According to r2SCAN, a single additional Na atom in tetragonal TiAlN$_2$ [I4$_1$/amd] (ordered alloy, Al-site substitution by the kick-out mechanism) has a Bader charge of Na of 0.78 e, a magnetic moment of Na of 0 μB, a relaxation volume of 21.4 Å³, a shortest Na-N distance of 2.03 Å, a shortest Na-Al distance of 2.07 Å and a shortest Na-Ti distance of 2.63 Å.

At the r2SCAN+rVV10 on rescaled r2SCAN geometries level, N in an interstitial position (N$_{i}$) in hexagonal titanium diboride (TiB$_2$) [P6/mmm] (in equilibrium with NH$_3$ and H$_2$ at 1 bar each, compound phases excluded) (remark: not checked against measurements) shows a log10 of the solubility in N atoms per host atom (100 °C) of -69.9, a log10 of the solubility in N atoms per host atom (400 °C) of -38.0 and a log10 of the solubility in N atoms per host atom (800 °C) of -23.0.

At the PBEsol level, the band of the Si-H stretch of SiH bonded to three Si (4 modes per cell) beside the reacting site before the step SiCl4(g) → SiCl3* + Cl* (at two bonded surface atoms (bare Si and bare Si)) on otherwise H-covered Si(110) (1.3 nm² cell) (remark: not checked against measurements) shows an infrared intensity (per cell, field normal to the surface) of 29 km/mol.

According to HSE06 on r2SCAN geometries, an O atom (bonded to 2 Ga and 1 Zn; to 2 Ga and 2 Zn without the defect; 2.71 Å from the defect) at interstitial H (charge -1; as a hydroxyl; nearest metals Ga at 2.5 Å, Ga at 2.5 Å, Ga at 2.7 Å, Ga at 2.9 Å and Zn at 2.9 Å) in amorphous In-Ga-Zn oxide (In:Ga:Zn = 1:4:1) (remark: such values missed their lab check; a learned potential made the glass; metals trap two of the electrons, and in HSE06 such forms are almost never as stable as charge +1; includes a lasting rearrangement of the glass) has a quadrupole coupling C_Q of ¹⁷O of 5.85 MHz.

At the r2SCAN + T-matrix level, Al in an interstitial position (Al$_{i}$) in gallium phosphide (GaP) (charge state +1) (remark: not checked against measurements; the defect's scattering is probably a little low; a charged defect's resonance can depend on the cell's size) shows a lowest resonant phonon-scattering frequency (sharp or broad, from the scattering phase shifts) of 1.9 THz.

At the rev-vdW-DF2 level, the reaction BH3* → BH2* + H* on Mo(110) precovered with 2.3 acac per nm² (1.75 nm² cell, acac: acetylacetonate) (remark: this method missed its lab check on clean surfaces' barriers; the layer rearranges into a higher form than its reference, and a lower one may exist; the layer has a lower arrangement that the search missed; the barrier may be too high, as the path starts above the reactants' lowest state) shows a reverse activation barrier from the separately adsorbed products of 0.48 eV.

At the DD-PBE0 on HSE06 geometries level, substitutional Os on the Al site (OsAl) in aluminum nitride (AlN) (charge 0, spin 1/2, about Cs symmetry, nucleus: Os with 4 N at 2.00 to 2.14 Å, part of the defect and with the most spin) (remark: transition-metal guests' couplings missed their lab check; the orbital term is left out, and may be large; the isotropic part lacks core polarization) shows an axial ¹⁸⁹Os hyperfine coupling b (A∥ = a + 2b) of 82.5 MHz.

According to r2SCAN, Al-substituted Si$_3$Ge (P-4m2, 0.521% of Si atoms replaced, dopant density 1.9×10²⁰ cm⁻³) (ordered alloy host, neutral dopants in a periodic supercell, site with 2 Si and 2 Ge neighbors, lattice fixed at undoped r2SCAN values, C$_{2v}$ site, without spin-orbit coupling) (remark: the same calculation in HSE06 missed its lab check; another form is close in energy, and other methods may prefer it) has a calculated change in the band gap (undoped host with as many holes in jellium) of 0.004 eV, an optical effective mass (undoped host with as many holes in jellium) of 0.315 m_e and a unscreened plasma energy (undoped host with as many holes in jellium) of 0.908 eV.

At the RPBE on r2SCAN geometries level, interstitial Ge in amorphous Ta$_4$N$_5$ (largest interstitial voids as initial sites, relaxed, arithmetic mean over sites) (remark: the same calculation in r2SCAN missed its lab check; a learned potential made the glass; other atoms move most in some hops; an estimate, as the glass settled further at some sites; some hops end in hardly any well; single hops understate the barrier to diffusion) shows a solution energy at the easiest hop's saddle (against bulk Ge) of 3.29 eV.

At the TASK on r2SCAN+rVV10 geometries level, a shorted capacitor of wurtzite Al0.67Sc0.33N (0001) on Mo(110) and under Ti-ended TiN(111) (8 cation planes thick, ordered alloy with zigzag chains of the rarer cation, bcc Mo and rock-salt TiN strained to fit the film, abrupt single-domain model) (remark: not checked against measurements; the top electrode is strained by up to 5.6%; such voltages were far off in lab checks, mostly with the wrong sign) shows a built-in voltage (top electron barrier minus bottom, at zero displacement field) of -0.09 V.

According to r2SCAN, a defect pair of H in an interstitial position and a S-site vacancy (H$_{i}$–V$_{S}$) in 2H-tungsten disulfide (2H polytype, at the measured lattice, charge -1, C3v symmetry, local vibrational mode: the 2nd highest of 2, 2-fold degenerate) (remark: the ground state's spin is unsure) has a share of the mode's kinetic energy (on the defect's H) of 0.95.

According to r2SCAN+rVV10, Pt in an interstitial position (Pt$_{i}$) in indium antimonide (InSb) has a Bader charge of the Pt atom (defect charge 0) of -0.78 e.

According to r2SCAN, an O atom (bonded to 3 In and 1 Ga; 3.91 Å from the defect) at an O vacancy holding one H (charge +1; as H on metal; the missing O was bonded to 4 In; nearest metals In at 2.1 Å, In at 2.2 Å, In at 2.6 Å, In at 2.6 Å and In at 3.7 Å) in amorphous In-Ga-Zn-O (In:Ga:Zn = 3:1:1) (remark: not checked against measurements; a learned potential made the glass; without the cell's charged background, about 0.2 eV higher per unit of positive charge; with the core hole its sign may differ) has an initial-state O 1s binding-energy shift (relative to its element's mean in the defect-free film) of 0.29 eV and an initial-state O 1s binding-energy shift (relative to the same atom without the defect) of 0.01 eV.

At the transition-state theory on RPBE//r2SCAN+rVV10 level, the reaction N2H4(g) → NH2* + NH2* (dissociative adsorption; NH2 goes to the In rest atom and NH2 to the In adatom) at an adatom and the nearest rest atom (bare In and bare In) on clean InN(0001) 2x2, In adatom model (lateral cell area of 1.30 nm²) (remark: r2SCAN+rVV10 missed its lab check on barriers; a structure isn't fully relaxed) shows a log10 of the rate constant of crossing the barrier in s⁻¹ (from the adsorbed state, 400 °C) of 6.8, a log10 of the rate constant of crossing the barrier in s⁻¹ (from the adsorbed state, 550 °C) of 8.1 and a log10 of the rate constant of crossing the barrier in s⁻¹ (from the adsorbed state, 700 °C) of 9.0.

According to PBEsol, diffusion of tantalum along the Σ3 (111)[1$\bar{1}$0] symmetrical tilt grain boundary in face-centered cubic rhodium (remark: the same calculation in r2SCAN missed its lab check) has an energy of the substitutional Ta above the most stable state of Ta there of 0.00 eV and an energy of the pair of substitutional Ta and a vacancy on Rh sites above the most stable state of Ta there of 1.67 eV.

At the level of a mean-field microkinetic model on RPBE//rev-vdW-DF2 (worse than guessing on published processes), thermal ALD of TiAl on Al-terminated γ-TiAl(110) from TiCpCl3, then Al(CH3CH(CH2)CH3)3 (doses: 10 Pa for 2 s then 100 Pa for 10 s, with 5 s purges) (remark: this model missed its lab check; the model has no sink for the precursor's carbon, so any that stays limits growth; saturation is unsure, as dense layers rebuild the surface; no growth of TiAl, with solid TiC favoured; that may be false, as this functional puts deposition too far uphill) shows a net Al growth per cycle (200 °C) of 0.00 atoms/nm², a net Ti growth per cycle (200 °C) of 0.00 atoms/nm², a net Al growth per cycle (300 °C) of 0.00 atoms/nm², a net Ti growth per cycle (300 °C) of 0.00 atoms/nm², a net Al growth per cycle (400 °C) of 0.00 atoms/nm² and a net Ti growth per cycle (400 °C) of 0.00 atoms/nm².